## α-cristobalite SiO2(101) with a single-silanol density of 4.9 nm⁻², reaction Zn-O-H* + Ti(OMe)4 → Zn-O-Ti(OMe)3* + MeOH (next cycle's ligand exchange; following O-H* + ZnMe2 → O-ZnMe* + CH4 and then O-ZnMe* + H2O → O-Zn(OH)* + CH4; the grafted Zn is bonded to one O and one OH of the surface), in-plane supercell area of 1.63 nm²
transition-state theory on HSE06-D3(BJ)//r²SCAN+rVV10 results
remark: r2SCAN+rVV10 missed its lab check on barriers; the products lie above the transition state
log_10 k(100 °C) for barrier crossing by the adsorbed reactant (k in s⁻¹): 3.2
log_10 k(200 °C) for barrier crossing by the adsorbed reactant (k in s⁻¹): 5.2
log_10 k(300 °C) for barrier crossing by the adsorbed reactant (k in s⁻¹): 6.5
log_10 k(400 °C) for barrier crossing by the adsorbed reactant (k in s⁻¹): 7.4

## monoclinic Ga2O3, Ge–C defect pair (Ge_Ga–C_O), charge 0, spin 1/2, on the Ga site with 4 O at a mean 1.84 Å and the O site with 3 Ga at a mean 1.87 Å, about C1 symmetry, nucleus: O with 1 Ge at 1.79 Å and 2 Ga at 1.98 to 2.03 Å, 2.97 Å from the atom with the most spin
r²SCAN on HSE06 geometries results
remark: the sign means little, as η is near 1
e²qQ/h for ¹⁷O: 5.39 MHz

## NbN (space group P-6m2), Hf on Nb's site
PBEsol on r²SCAN geometries results
remark: not checked against measurements
solution energy of Hf relative to bulk Hf and bulk Nb: -0.37 eV

## the aqueous cleavage of the Si-N bond of Si(SiH3)2(NH2)-NHSiH3 (a cluster model of silicon-rich nitride) by OH⁻, 3 further explicit waters, etchant at 1 mol/L, associative path
PBE0-D3(BJ)/SMD//B3LYP-D4 results
remark: this method missed its lab check
Gibbs free energy of the third intermediate (adduct) relative to the separated reactants at 25 °C: 22.4 kJ mol⁻¹
free energy of the adduct INT4 relative to the isolated reactants at 25 °C: 45.0 kJ mol⁻¹
Gibbs energy of the fifth transition state relative to the separated reactants (2 Si-N bonds break and H transfer, 25 °C): 49.2 kJ/mol
Gibbs free energy of the product complex relative to the separated reactants at 25 °C: -27.3 kJ mol⁻¹

## ordered Hf0.5Zr0.5O2 (space group Pc), N–La defect pair (N_O–La_Zr), polar orthorhombic phase, Hf and Zr in alternate (001) planes, charge 0, on the O site with 2 Zr at 2.04 to 2.16 Å and 1 Hf at 2.13 Å, atom: Hf with 6 O at 2.00 to 2.25 Å and 1 N at 2.14 Å, 2.1 Å from the defect
r²SCAN ΔSCF results
remark: such values missed their lab check, which had only other elements; the frozen core may make Hf's shifts 10 to 20% too large
EB(Hf 4f) − EB(Hf 4f, perfect crystal): -0.25 eV
initial-state component of the hafnium 4f XPS chemical shift, referenced to the defect-free host: -0.18 eV
final-state contribution to the Hf 4f core-level shift relative to the perfect crystal: -0.07 eV

## HfO2(001) (monoclinic, fluorinated, bridging F: 7.6 nm⁻²), C atom (bonded to H, N and C; one of 2 alike) of intact adsorbed pyridine, adsorbate coverage of 0.95 per nm²
r²SCAN ΔSCF on r²SCAN+rVV10 geometries results
remark: its lab check passed, but had no case like this; one of several forms of this termination; the surface is metastable, as it has a lower form
C 1s binding energy (referenced to the vacuum level of the adsorbate-free surface, calibrated to one measured line): 291.73 eV

## a-In-Ga-O (cation ratio In:Ga = 1:1), O atom (bonded to 2 In and 1 Ga; 3.78 Å from the defect) at interstitial H (charge -1; as a hydroxyl; nearest metals Ga at 2.3 Å, Ga at 2.6 Å, In at 2.6 Å, Ga at 2.6 Å and In at 2.7 Å)
r²SCAN results
remark: such values missed their lab check; a learned potential made the glass; metals trap two of the electrons, and in HSE06 such forms are almost never as stable as charge +1; includes a lasting rearrangement of the glass
¹⁷O quadrupole coupling constant (C_Q): 5.10 MHz
EFG tensor asymmetry: 0.34

## ordered Mg0.25Zn0.75Se (space group P-43m), P dopant on a Zn site (P_Zn), ordered structure, atoms exchanged with the bulk elements
HSE results
remark: not checked against measurements
E_form at the VBM (q = -1): 6.23 eV

## amorphous In2O3 (a-In2O3), O atom (bonded to 4 In; 2.55 Å from the defect) at two interstitial H from a split H2 (charge 0; as one H on metal and a hydroxyl; the metals nearest to either H are In at 1.9 Å, In at 2.1 Å, In at 2.6 Å, In at 2.6 Å and In at 3.1 Å)
HSE06 on r²SCAN geometries results
remark: such values missed their lab check; a learned potential made the glass; includes a lasting rearrangement of the glass; the sign means little, as η is near 1
¹⁷O quadrupole coupling constant (C_Q): 2.19 MHz

## Hf0.5Zr0.5O2, tetragonal, S.G. P42/nmc, cation sites 9.38% Ga and 9.38% V, cell and ions relaxed to zero stress, single Hf13Zr13Ga3V3O64 SQS cell
DFT-LDA results
remark: the same calculation in r2SCAN+rVV10 missed its lab check; the tetragonal cell is distorted, and is tetragonal only on average
E − E_Pca2_1: -35.6 meV per formula unit

## IrAl (space group Pm-3m), Fe diffusion via vacancies, on the Ir sublattice, in a pair with one Ir vacancy
r²SCAN results
iron Bader net charge in the minimum-energy state: -1.01 e
m_Fe, lowest-energy state: 0.61 Bohr magnetons
relaxation volume in the lowest-energy state: -9.2 Å3
shortest Fe-Al distance in the lowest-energy state: 2.52 Å
shortest Fe-Ir distance in the lowest-energy state: 2.99 Å

## a shorted capacitor of polar (Pca21) ZrO2 (001) between Ti-ended TiN(111) electrodes, 8 cation planes thick, rock-salt TiN strained to fit the film, abrupt single-domain model, polarization counted from cubic fluorite, with 1/2 O added for each outermost cation at its top interface, polarized away from the top interface
LDA on r²SCAN+rVV10 geometries results
remark: the same calculation in HSE06 missed its lab check; a band edge is near the Fermi level in r2SCAN+rVV10, so carriers may spill into the film; electrons in the film probably pin an interface's barrier
electron Schottky barrier height with polarization pointing away from the interface: 0.47 eV
EC − EF at the interface that the polarisation points towards: 0.24 eV
hole barrier height for polarization directed away from the interface: 3.35 eV
Schottky barrier for holes ΦBp (P toward the contact): 3.58 eV